DFT results

Ru (space group P63/mmc), free-standing 0.21 nm thick (0001) film, 1 atomic layer | PBEsol on rescaled r2SCAN geometries | largest local magnetic moment on any atom: 1.39 μ_B | sum of local magnetic moments per 1-atom cell: 1.39 μ_B
substitutional F on the O site in amorphous Ga-Zn-O (Ga:Zn = 1:2), O site with original O–Zn bond lengths of 1.90, 1.92, 1.95 and 2.04 Å, E$_{F}$ at the CBM, referenced to ½F$_{2}$ and ½O$_{2}$ | r²SCAN (remark: a learned potential made the glass; not checked against measurements; one site in one model; the ion has left its site, so it's more like an interstitial near a neutral vacancy) | E$_{f}$ (q = -1): 0.26 eV
monoclinic ZrO2 (space group P21/c), Sn on Zr's site, charge -2 | r²SCAN | average Bader charge of 4 Zr atoms 3.5 Å from the defect center: 2.65 e | average Bader charge of 2 Zr atoms 3.6 Å from the defect center: 2.65 e | atoms-in-molecules (AIM) charge of one oxygen atom 3.6 Å from the defect's center: -1.31 e | atoms-in-molecules (AIM) charge of one zirconium atom 3.9 Å from the defect's center: 2.63 e | atoms-in-molecules (AIM) charge of one oxygen atom 4.4 Å from the defect's center: -1.30 e | atoms-in-molecules (AIM) charge of one oxygen atom 4.5 Å from the defect's center: -1.36 e
α-Al2O3 (space group R-3c), W on Al's site | DD-RSH-CAM (remark: this charge state isn't settled) | shortest W–O separation, defect charge -4: 2.09 Å | displacement of W from the lattice site in charge state -4: 0.35 Å | shortest W–O separation, defect charge -5: 2.13 Å | displacement of W from the lattice site in charge state -5: 0.46 Å
amorphous mixed oxide of indium, gallium and zinc in the atomic proportions 10:1:1, O atom (bonded to 3 In at 2.08 to 2.15 Å), quenched structure 1, no defects | r2SCAN with semicore states (remark: such values missed their lab check; a learned potential made the glass) | ¹⁷O C_Q: 3.50 MHz
amorphous InGaZnO4 with 6.9 OH per nm², reaction O-H* + O-SiH2Cl* → (O)2SiH2* + HCl (later ligand exchange; following O-H* + SiH2Cl2 → O-SiH2Cl* + HCl; the grafted Si is bonded to one O of the surface), 1.16 nm² cell | r2SCAN+rVV10 (remark: may be largely strain; one patch of a glass that a learned potential made) | Si-O bond length of the newly formed bond in the product: 1.63 Å
amorphous In$_{2}$O$_{3}$ (a-In$_{2}$O$_{3}$), In atom (bonded to 6 O at 2.08 to 2.38 Å), quenched structure 3, no defects | LAK on r2SCAN geometries (remark: such values missed their lab check, which had only other elements; a learned potential made the glass) | indium-115 quadrupolar coupling C_Q: -120 MHz
isolated Mo adatom on Mo(110) with 0.25 ML of Ni substituted into the surface layer | r2SCAN+rVV10 (remark: this method missed its lab check on metal adatoms; the program warned about an electronic state; the added element's arrangement is assumed) | adatom adsorption energy E$_{ads}$ (gas-phase atom as zero, negative if bound): -5.012 eV
4H-SiC (space group P63mc), Zn on Si's site, 4H polytype, charge 0, spin 1, on the hexagonal site of Si, about Cs symmetry, nucleus: Si with 4 C at 1.87 to 1.90 Å, 3.71 Å from the atom with the most spin, mean of 2 alike | PBEsol on HSE06 geometries | net unpaired spin inside the atomic Voronoi polyhedron: 0.014 electrons
amorphous SiO2 with 4.1 OH per nm², reaction [C2H3O2]* + Mo(PhEt)2 → [C2H3O2]Mo(PhEt)* + PhEt (Mo(PhEt)2 = bis(ethylbenzene)molybdenum) at a full inhibitor layer of acetic acid (bound by AcOH + OH* → C2H3O2* + H2O; 3.4 per nm²), 1.45 nm² cell, gas at 10 Pa | transition-state theory on rev-vdW-DF2//r2SCAN+rVV10 (remark: not checked against measurements; one patch of a glass that a learned potential made; the separated products may be too high; the slab has a lower form; with estimated vibrations) | E$_{A}$ (Arrhenius) for volatile product desorption at 250 °C: 0.36 eV | log10 of the first-order rate constant for desorption of the gaseous product in s⁻¹ at 250 °C: 12.8
wurtzite ZnO (space group P63mc), Al on Zn's site, charge +1, no free-carrier scattering, 1e20 defects/cm³, 300 K, relaxation-time approximation | PBEsol (partly with r2SCAN force constants) + T-matrix and Boltzmann transport (remark: the same calculation in r2SCAN missed its lab check on dopants that give free carriers; the defect's scattering is probably a little low) | frequency below which phonons contribute 50% of κ$_{L}$: 1.9 THz | MFP below which phonons contribute 50% of the lattice thermal conductivity: 140 nm
gas-phase ion-pair formation e⁻ + TiCp2Cl2 → TiCp2Cl⁺ + Cl⁻ + e⁻ | r2SCAN-D4//ωB97X-D3(BJ) (remark: not checked against measurements) | reaction threshold energy from thermochemistry at 0 K: 6.40 eV